* monoclinic HfO2(001)/amorphous SiO2 stack, added Y atom (bonded to 6 O at 2.06 to 2.87 Å; 0.9 Å into the monoclinic HfO2 from the interface) at Y on Hf's site (charge -1; 0.9 Å into the monoclinic HfO2 from the interface) in a stack: DFT-HSE06 (remark: one small model of the interface) intrinsic-atomic-orbital (IAO) charge of Y (ground state) 1.32 e